Calculated properties

r2SCAN+rVV10 predicts that WTaN (R3m, no. 160) (superlattice, 1/1 stacking) has a formation enthalpy of -0.54 eV per atom.

DFT (r2SCAN) predicts that millerite (nickel monosulfide) has a formation enthalpy of -0.47 eV per atom. In the lab, it shows a formation enthalpy of -82 kJ/mol, or -0.425 eV/atom (millerite, 298.15 K).

PET-OMat-S (machine-learned potential) gives In2AlGaN2As2 (Pmm2) (1 + 1 superlattice) a mean atomic volume of 19.1 Å³ per atom.

SCAN gives CoPdSbAs (Pmm2) a density of states within about 0.4 eV of the Fermi energy of 0.563 states/eV per atom.

r2SCAN+D3(BJ) gives an isolated sheet of ordered In₀.₅Ga₀.₅S (bilayer, one layer rotated by 180°, S directly above Ga) (remark: doubtful) a VBM depth below vacuum of 5.91 eV.

DFT (r2SCAN) predicts that CaSrN (P2/m, no. 10) (superlattice, 1/1 stacking) has an avg. distance from Ca to its 3 NNs of 2.443 Å and an avg. distance from Sr to its 3 NNs of 2.589 Å.

DFT (PBE) gives ZrSnS3Te (P21) (4 + 4 superlattice) a hole eff. mass (directional harmonic avg.) of 3.337 m0.

DFT (PBE) gives GaAlPAs (R3m, no. 160) a mean atomic volume of 22.2 Å³ per atom.

DFT (r2SCAN) gives Cu₃NiCo₄ (P2, no. 3) a magnetization M of 1.02 μB per atom.

PBE+D3(BJ) gives Sn₂S₂TeSe (P3m1, no. 156) (superlattice, 1/1 stacking) a crystallographic density Dx of 5.559 g/cc, a mean NN distance of 2.693 Å, a lattice parameter a of 3.798 Å, a c of 12.15 Å, an avg. distance from Se to its 3 NNs of 2.712 Å and an avg. distance from Te to its 3 NNs of 2.918 Å.

PBE+D3(BJ) gives MoSTe (R3m, no. 160) a B0 of 60 GPa.

hybrid DFT (HSE06) gives a sheet of Zn2PI a theoretical bandgap energy of 2.05 eV.